Simulation summary

Q: What does r2SCAN give for a Zn substitutional on Al (Zn$_{\mathrm{Al}}$) (next to 1 As and 3 Sb) in ordered In$_{0.25}$Al$_{0.75}$As$_{0.25}$Sb$_{0.75}$ [Pm] (substitution level 1/12)?
A: The unit-cell edge length a is 7.511 angstrom, the b-axis length is 4.310 angstrom, the cell length c is 7.575 angstrom, the average distance from the dopant site to its 4 nearest neighbors is 2.610 angstrom and the relative change in mean atomic volume is -0.486 %.

Q: What does PBEsol give for Ge3 Te4 [C2/m]?
A: The D(E) averaged from about 0.4 eV below to about 0.4 eV above E$_F$ is 0.417 states/eV per atom.

Q: What does HSE06 give for Co1 Ni1 Ti2 [Amm2] (remark: doubtful: it includes the strain energy of another functional's geometry)?
A: The excess enthalpy over a mechanical mixture of Cmcm TiCo and Cmcm TiNi is 26.35 meV atom⁻¹.

Task: estimate the BEEF-vdW result for Ir1 La1 O4(001) [P2$_1$/c] (d$_{slab}$ = 11.1 Å).
Answer: D(E) averaged from about 0.2 eV below to about 0.2 eV above E$_F$ 0.581 states/eV per atom

Q: What does PBEsol give for neutral Hf on the Zr site (Hf$_{\mathrm{Zr}}$) in ordered Hf$_{1.5}$Zr$_{0.5}$NbN$_3$ [P$\bar{6}$m2] (48-atom supercell, referenced to the pure elements)?
A: The defect formation energy is 0.15 eV.

Task: estimate the SevenNet-0 (machine-learned potential) result for Co3Cu [Pmmn].
Answer: Hill shear modulus 56.81 GPa, E$_{VRH}$ 153.0 GPa, highest Gamma-point phonon wavenumber of the calculated cell 265.3 1/cm, Poisson's ratio (Voigt–Reuss–Hill average) 0.347, v$_L$ (polycrystal) 5.168 km s⁻¹ and transverse acoustic velocity v$_T$ in polycrystalline form 2.503 km s⁻¹

Task: estimate the r2SCAN result for the (101) surface of La3Ta2N6 [I4/mmm] (11.9 Å film).
Answer: surface energy per unit area 1.33 J m⁻²

Q: What does rVV10 give for In1 Mo1 O4(010) [Cmmm] (d$_{slab}$ = 13.6 Å)?
A: The net magnetization is 0.14 μ_B/atom.

Q: What does PET-OMat-S (machine-learned potential) give for the neutral Ge self-interstitial (Ge$_{\mathrm{i}}$) in ordered RhZn$_2$Ge$_{0.5}$Si$_{0.5}$ [P$\bar{6}$m2] (32-atom supercell, referenced to the pure elements)?
A: The defect formation energy is 1.57 eV.

Task: estimate the PBEsol result for Fe2 Pd8 Sb1 [C2/m] (remark: without LO-TO splitting).
Answer: highest optical phonon frequency at Γ 228 1/cm

Q: What does r2SCAN give for the (10-10) surface of NbCo [P63/mmc] (8.6 Å film)?
A: The surface energy per unit area is 2.80 J m⁻².

Q: What does r2SCAN give for Ba1 Cu1 Sn1(010) [C2/m] (d$_{slab}$ = 4.4 Å)?
A: The computed energy band gap is 0.00 eV.

Q: What does OFR2 give for a Ru substitutional on Nb (Ru$_{\mathrm{Nb}}$) in Nb4 O5 [P4$_2$/nmc] (substitution level 1/16)?
A: The D(E) averaged from about 0.4 eV below to about 0.4 eV above E$_F$ is 0.286 states/eV per atom.

Task: estimate the r2SCAN result for a N substitutional on P (N$_{\mathrm{P}}$) in ordered GaP$_{0.25}$As$_{0.25}$Sb$_{0.5}$ [I$\bar{4}$] (substitution level 1/4).
Answer: ΔE$_{sub}$ 1.34 eV

Q: What does PBEsol give for a Fe substitutional on Ga (Fe$_{\mathrm{Ga}}$) in Ga1 Ge1 Ni2 O6 [R3] (substitution level 1/4)?
A: The D(E) averaged from about 0.4 eV below to about 0.4 eV above E$_F$ is 0.347 states/eV per atom, the electron spin polarization in an energy window around E$_F$ is 30.24 %, the net spin magnetic moment per cell is 16.74 μ_B and the highest spin moment of any atom is 3.750 μ_B.

Task: estimate the PBEsol result for an As substitutional on Co (As$_{\mathrm{Co}}$) (6-fold site) in Co7 Ge6 Hf4 [Im$\bar{3}$m] (substitution level 1/14).
Answer: ΔE$_{sub}$ 3.70 eV

Q: What does SevenNet-l3i5 (machine-learned potential) give for V3 W1 [Immm]?
A: The atomic volume is 14.1 Å³/atom.

Task: estimate the SOGGA result for a (110)-oriented slab of Mg1 Zn2 Zr1 (ca. 12 Å thick).
Answer: D(E) averaged from about 0.2 eV below to about 0.2 eV above E$_F$ 0.549 states/eV per atom

Task: estimate the HSE06 result for neutral Mo on the Ni site (Mo$_{\mathrm{Ni}}$) in Mo1 Ni1 P2 Sr1 [I$\bar{4}$m2] (25-atom supercell, referenced to the pure elements) (remark: doubtful: it includes the strain energy of another functional's geometry).
Answer: defect formation energy 1.27 eV

Task: estimate the r2SCAN-L result for Al1 Ga1 Ni1 O4 [Imma] (remark: not the ground state).
Answer: highest spin moment of any atom 1.589 μ_B

Q: What does MS-B86bl give for CaPS3 [C2/m] (remark: doubtful: it includes the strain energy of another functional's geometry)?
A: The enthalpy of formation is -1.01 eV atom⁻¹.

Task: estimate the r2SCAN+D3(BJ) result for a sheet of TaSeTe [P3m1] (2 layers).
Answer: D(E) averaged from about 0.2 eV below to about 0.2 eV above E$_F$ 0.641 states/eV per atom

Task: estimate the PBEsol result for a N substitutional on O (N$_{\mathrm{O}}$) (site 3 of 3) in B1 K2 Li1 O3 [P1] (substitution level 1/18).
Answer: ΔE$_{sub}$ 5.08 eV

Q: What does r2SCAN+D3(BJ) give for Ti3Te2Se [C2/m]?
A: The enthalpy of formation is -0.94 eV atom⁻¹.

Task: estimate the r2SCAN result for a neutral Al monovacancy (V$_{\mathrm{Al}}$) in ordered In$_{0.4}$Ga$_{0.2}$Al$_{0.4}$N [I$\bar{4}$m2] (simulation box of 50 atoms).
Answer: average outward relaxation of the first-neighbor shell around the defect 0.353 angstrom and maximum host-atom displacement 0.371 angstrom

Task: estimate the PBEsol result for Ag5 Cu4(010) [Fmmm] (d$_{slab}$ = 4.0 Å).
Answer: surface energy per unit area 1.33 J m⁻²

Q: What does HISS give for Ag1 Ca5(110) [P4/mmm] (d$_{slab}$ = 5.3 Å)?
A: The computed energy band gap is 0.00 eV.

Task: estimate the r2SCAN result for Br6 Fr2 Pd1 [Fm$\bar{3}$m].
Answer: enthalpy of formation -1.28 eV atom⁻¹

Task: estimate the r2SCAN+SOC result for As substituting for Ir in IrO2 [Pa-3] (1 in 16).
Answer: ΔE$_{sub}$ 0.10 eV

Q: What does LDA give for a Ru substitutional on Ge (Ru$_{\mathrm{Ge}}$) (6-fold site) in trigermanium tetranitride [I4$_1$/amd] (substitution level 1/12) (remark: doubtful: it includes the strain energy of another functional's geometry)?
A: The ΔE$_{sub}$ is 1.86 eV.

Q: What does r2SCAN give for an Al substitutional on Pb (Al$_{\mathrm{Pb}}$) (site 1 of 2) in Hf1 O6 Pb2 Sn1 [R3] (substitution level 1/6)?
A: The net spin magnetic moment per cell is 1 μ_B and the highest spin moment of any atom is 0.308 μ_B.

Task: estimate the r2SCAN+rVV10+SOC result for ordered Ge$_{0.125}$Si$_{0.875}$ [C2/m].
Answer: computed largest gap near E$_F$ 0.428 eV and computed E$_{LUMO}$ − E$_{HOMO}$ 0.428 eV